When t-Hf0.25Zr0.75O2:Sc (P42/nmc) with 6.25% Sc on the cation sublattice and 1.56% charge-compensating V_O on the O sublattice (zero pressure, one Zr23Hf7Sc2O63 SQS) is calculated with DFT (PBEsol) (remark: the same calculation in r2SCAN+rVV10 missed its lab check), the mean static permittivity (at fixed strain) is 49.3, the lowest principal static permittivity (at fixed strain) is 20.6, the middle principal static permittivity (at fixed strain) is 62.7 and the highest principal static permittivity (at fixed strain) is 64.5.
When Si_Ca–V_Ca defect complex in CaSi (calcium monosilicide) in Cmcm, No. 63 is calculated with PBEsol + transition-state theory with r2SCAN vibrations (remark: the same calculation in r2SCAN missed its lab check on diffusion in compounds; a lower path may exist), the log10 of the defect's own diffusion coefficient in cm²/s at 300 °C (along b) is -9.7.